Calculated properties

Task: estimate the vdW-DF2 result for InGaPSb (Pmm2, no. 25) (remark: without LO-TO splitting).
Answer: highest Γ-point phonon frequency 274 1/cm

Task: estimate the r²SCAN result for K2ZnPbO4 (P2/m, no. 10) (constrained to the K2CdPbO4 lattice) (remark: without LO-TO splitting).
Answer: highest Γ-point phonon frequency 467 1/cm

Task: estimate the PBEsol result for Rh2CdCu3 (Cmmm, no. 65) (remark: without LO-TO splitting).
Answer: highest Γ-point phonon frequency 243 1/cm

Q: What does r²SCAN give for Pb6CdSTe6 (R3m, no. 160) (remark: without LO-TO splitting)?
A: The highest Γ-point phonon frequency is 189 1/cm.

Task: estimate the PBEsol result for In5AlN6 (P3m1) (remark: without LO-TO splitting).
Answer: highest Γ-point phonon frequency 730 1/cm

Task: estimate the r²SCAN result for Cr3Al (Fm-3m, no. 225) (remark: doubtful; without LO-TO splitting).
Answer: highest Γ-point phonon frequency 357 1/cm

Q: What does PBEsol give for Tl6WO12 (R-3) (on the lattice of Sc6WO12) (remark: without LO-TO splitting)?
A: The highest Γ-point phonon frequency is 925 1/cm.

Q: What does r²SCAN+D4 give for LiO2Cl (Cmcm) (remark: without LO-TO splitting)?
A: The highest Γ-point phonon frequency is 848 1/cm.

Task: estimate the r²SCAN+D3(BJ) result for Zr3S2Se4 (P-3m1) (remark: without LO-TO splitting).
Answer: highest Γ-point phonon frequency 329 1/cm

Task: estimate the PET-OMAD-S (machine-learned potential) result for Sb4AlNAs4 (I-4, no. 82) (uniaxially strained by -0.5% along [110]) (remark: doubtful: the cells may differ in a second way, such as a distortion that only some of them made, so their differences needn't come from the stated change; without LO-TO splitting).
Answer: highest Γ-point phonon frequency 379 1/cm

Task: estimate the PBEsol result for WO3 (Pbcn, no. 60) (at a pressure of 3 GPa) (remark: without LO-TO splitting).
Answer: highest Γ-point phonon frequency 1064 1/cm

Q: What does HSE06 give for TiCu2Si (P4/mmm, no. 123) (remark: doubtful: it relaxed to a cell whose proportions differ from the given one's by over 8%; without LO-TO splitting)?
A: The highest Γ-point phonon frequency is 410 1/cm.

Q: What does HSEsol give for ZrPtCoZn (I-4m2, no. 119) (remark: without LO-TO splitting)?
A: The highest Γ-point phonon frequency is 223 1/cm.

Task: estimate the PBEsol result for W2CuCS2 (P3m1, no. 156) (remark: without LO-TO splitting).
Answer: highest Γ-point phonon frequency 667 1/cm

Task: estimate the PBEsol result for LiVTe2 (P63/mmc) (-1% biaxial strain in the (0001) plane) (remark: without LO-TO splitting).
Answer: highest Γ-point phonon frequency 353 1/cm

Q: What does PET-OMAD-S+D3(BJ) (machine-learned potential) give for BaMgGeSe4 (P4/nbm, no. 125) (remark: without LO-TO splitting)?
A: The highest Γ-point phonon frequency is 347 1/cm.

Q: What does r²SCAN give for Ca4N2ClI (R-3m, no. 166) (biaxially strained by +2.4% in the (11-20) plane) (remark: without LO-TO splitting)?
A: The highest Γ-point phonon frequency is 482 1/cm.

Q: What does PBEsol give for CuSnAsSe (R3m) (on the lattice of CuGeAsSe) (remark: without LO-TO splitting)?
A: The highest Γ-point phonon frequency is 271 1/cm.

Task: estimate the PBEsol result for RbNbSe3 (Cmc21) (remark: without LO-TO splitting).
Answer: highest Γ-point phonon frequency 313 1/cm

Task: estimate the r²SCAN+D3(BJ)-ATM result for AlPOTeSe2 (P1, no. 1) (remark: without LO-TO splitting).
Answer: highest Γ-point phonon frequency 958 1/cm

Q: What does PET-OMAD-S (machine-learned potential) give for In4AlAs2Bi3 (Imm2) (remark: without LO-TO splitting)?
A: The highest Γ-point phonon frequency is 290 1/cm.

Q: What does PET-MAD-S 1.6+D3(BJ) (machine-learned potential) give for Sc3Se2SF3 (R32, no. 155) (remark: without LO-TO splitting)?
A: The highest Γ-point phonon frequency is 387 1/cm.

Task: estimate the HSE06 result for RbLi2SbBr6 (R-3, no. 148) (remark: without LO-TO splitting).
Answer: highest Γ-point phonon frequency 257 1/cm

Q: What does r²SCAN give for BaBSe3 (P1, no. 1) (constrained to the BaBS3 lattice) (remark: without LO-TO splitting)?
A: The highest Γ-point phonon frequency is 856 1/cm.

Task: estimate the MACE-MPA-0 (machine-learned potential) result for HfZrV10 (C2/m) (+1.6% biaxial strain in the (001) plane) (remark: without LO-TO splitting).
Answer: highest Γ-point phonon frequency 249 1/cm

Q: What does r²SCAN+D3(BJ) give for Sr2SCl2 (R-3m) (remark: without LO-TO splitting)?
A: The highest Γ-point phonon frequency is 242 1/cm.

Q: What does PBEsol give for Cu2SnS3 (Imm2, no. 44) (at a pressure of 6 GPa) (remark: without LO-TO splitting)?
A: The highest Γ-point phonon frequency is 375 1/cm.

Task: estimate the PBEsol result for Cs2SrCdCl6 (Fm-3m, no. 225) (biaxially strained by +0.8% in the (110) plane) (remark: without LO-TO splitting).
Answer: highest Γ-point phonon frequency 279 1/cm

Task: estimate the HSE06 result for BAl3N2P2 (P3m1, no. 156) (remark: without LO-TO splitting).
Answer: highest Γ-point phonon frequency 1233 1/cm

Q: What does BLYP+D3(BJ) give for CuHg2InSe4 (I-42m, no. 121) (remark: without LO-TO splitting)?
A: The highest Γ-point phonon frequency is 206 1/cm.

Task: estimate the PET-MAD-S 1.6 (machine-learned potential) result for Zr2TiNb6 (Fmmm, no. 69) (at a pressure of 9 GPa) (remark: without LO-TO splitting).
Answer: highest Γ-point phonon frequency 197 1/cm

Task: estimate the rigid-ion Morse (force field) result for Ca3ZnO4 (I4/mmm, no. 139) (remark: without LO-TO splitting).
Answer: highest Γ-point phonon frequency 599 1/cm